First-principles data

Calculations on the complex formed by Al-site Ca and Al-site Sc (Ca$_{Al}$–Sc$_{Al}$) in 2H-aluminum nitride (charge +1, spin 1, about Cs symmetry, nucleus: Ca with 5 N at 2.18 to 2.75 Å, part of the defect, 2.22 Å from the atom with the most spin) with PBEsol on HSE06 geometries yield a ⁴³Ca quadrupolar coupling constant C$_Q$ of -2.56 MHz and a net spin within the atom's Voronoi cell of 0.090 electrons. Calculations on the complex formed by Ga-site Ca and Ga-site Mg (Ca$_{Ga}$–Mg$_{Ga}$) in α-gallium(III) nitride (charge 0, spin 1, about C1 symmetry, nucleus: Ca with 4 N at 2.19 to 2.27 Å, part of the defect, 2.23 Å from the atom with the most spin) with HSE yield a ⁴³Ca quadrupolar coupling constant C$_Q$ of -3.35 MHz, an electric field gradient asymmetry parameter of 0.71, a net spin within the atom's Voronoi cell of 0.089 electrons, a net s-electron spin within the atom's projector augmented-wave sphere of 0.016 electrons, a site-projected net spin of p character (PAW sphere) of 0.020 electrons and a d-orbital spin population in the atom's PAW sphere of 0.059 electrons.